DFT results

* monoclinic strontium hafnium sulfide (Sr₂Hf₃S₈) in C2/m: r2SCAN+rVV10 shifted to the HSE06 gap calculated onset above band gap 0.19 eV, onset of direct absorption at 10 per μm 3.36 eV, direct absorption at 589 nm 0.00 per μm, efficiency of an ideal solar cell 0.5 μm thick by direct absorption 7.3 %
* tetragonal Zr-Ti-Pd compound Zr₆TiPd in I4/mmm: r²SCAN net magnetic moment 0.00 μB/atom
* rhombohedral Ca₂LuSbO₆ in R3̄: r²SCAN bulk modulus 149 GPa
* FrPN2 in C2/c: r²SCAN energy above hull 0.0 meV/atom, density 5.63 g/cm³, formation energy with spin-orbit coupling -0.641 eV/atom